Crystal & Space group & Theory & R at λ = 450 nm [%] & R at λ = 550 nm [%] & R at λ = 633 nm [%] & R at λ = 650 nm [%] \\
\hline
cubic Ca$_{6}$Sn$_{2}$NSe & No. 225 & r²SCAN+rVV10 & 35 & 40 & 33 & 32 \\
cubic LaAu$_{2}$Sn & No. 225 & r²SCAN & 37 & 62 & 68 & 69 \\
orthorhombic Li$_{3}$CdSi & No. 63 & r²SCAN & 45 & 36 & 31 & 29 \\
hexagonal Sc$_{2}$Ni$_{3}$Zn & No. 194 & r²SCAN & 56 & 63 & 69 & 69 \\
hexagonal CaPd$_{12}$ & No. 191 & r²SCAN & 57 & 59 & 63 & 65 \\
tetragonal Ta$_{6}$MoOs & No. 139 & r²SCAN & 51 & 50 & 57 & 58 \\
Cr4InGeC2 & P-6m2 & r²SCAN & 50 & 50 & 51 & 51 \\
SrCu2As2 & I4/mmm & r²SCAN & 41 & 48 & 42 & 42 \\
monoclinic Sr$_{2}$PtZn$_{2}$ & No. 12 & r²SCAN & 47 & 55 & 58 & 59 \\
trigonal Y$_{4}$Ag$_{3}$Au$_{2}$ & No. 164 & r²SCAN & 35 & 57 & 60 & 61 \\
tetragonal LaZn$_{9}$Al$_{2}$ & No. 141 & r²SCAN & 70 & 70 & 71 & 71 \\
monoclinic Y$_{4}$GeTe$_{2}$S & No. 10 & r²SCAN+rVV10 & 30 & 31 & 33 & 33 \\
HfMoAl & Pnma & r²SCAN & 47 & 53 & 54 & 54 \\
monoclinic La$_{4}$GeBiTe$_{2}$ & No. 10 & r²SCAN+rVV10 & 34 & 34 & 31 & 31 \\
Ti6IrN & P-1 & r²SCAN & 53 & 55 & 56 & 56 \\
RhPd2PtGe2 & Pmc21 & r²SCAN & 49 & 51 & 54 & 54 \\